Computed values

Ta₂AlC [P6₃/mmc], chlorine interstitial migration, highest saddle on the diffusion path lying in the (001) plane, nearest neighbours of Cl: 3 Al, 3 Ta, 1 C, host Al displaced from lattice positions / r²SCAN / lower vibrational energy ħω of Cl perpendicular to the migration path (host atoms fixed) 36 meV / upper local-mode energy ħω_⊥ of chlorine transverse to the path (frozen host) 40 meV
RuO2 [P42/mnm], Cl trapped at a vacancy of O, Cl next to 3 Ru and 5 O / r²SCAN (remark: run without spin, though r2SCAN would give the crystal moments) / lowest of the three local vibrational mode energies of Cl (host atoms fixed) 19 meV / second-lowest of the three local vibrational mode energies of Cl (host atoms fixed) 54 meV / ħω_max of the three Cl modes (fixed host) 65 meV